DFT results

ordered In0.5Al0.5P [P-4m2], +3% biaxial strain in the (100) plane | r2SCAN meta-GGA | volume per atom: 24.0 Å³ per atom
BaSrScAsO6 [F-43m] | DFT (PBEsol) (remark: doubtful) | direction-averaged hole mass mh (harmonic mean): 1.184 m_0
Hf3In2Al [P4/mmm] | MACE-MPA-0 (machine-learned potential) | bulk modulus B: 108 GPa
BaSrLaTaO6 [Cm] | OFR2 | volume per atom: 15.4 Å³ per atom
ordered InP0.2As0.8 [I-4] | DFT (PBEsol) | C44: 36.37 GPa | VRH Poisson's ratio: 0.296 | empirical-model Hv: 4.118 GPa | polycrystalline P-wave velocity: 4.157 km s⁻¹ | S-wave velocity of the polycrystalline material: 2.239 km s⁻¹ | Debye temperature from elastic wave velocities: 246.2 K
SrMg2P2 [P-3m1] | r2SCAN meta-GGA | volume per atom: 23.2 Å³ per atom
Ag2CuAsTe4 [I-4] | r2SCAN meta-GGA | volume per atom: 29.7 Å³ per atom
Ta4C [I4_1/amd] | DFT (PBEsol) (remark: without LO-TO splitting) | ω_max(Γ): 626 cm-1
Ge2TeS2 [Cc] | PET-MAD-S 1.6 (machine-learned potential) | bulk modulus B: 9 GPa
WCo3Al2 [P4/mmm] | EAM (force field) (remark: doubtful: it relaxed to a cell whose proportions differ from the given one's by over 8%) | C44: 77.19 GPa | VRH Poisson's ratio: 0.355 | polycrystalline P-wave velocity: 4.596 km s⁻¹ | S-wave velocity of the polycrystalline material: 2.181 km s⁻¹ | Debye temperature from elastic wave velocities: 303.5 K
CaZnAl [P4/nmm] | MS2 (remark: doubtful: it includes the strain energy of another functional's geometry) | formation energy: -0.24 eV per atom
ordered CGe0.6Si0.4 [R3m] | SevenNet-0 (machine-learned potential) | formation energy: 0.53 eV per atom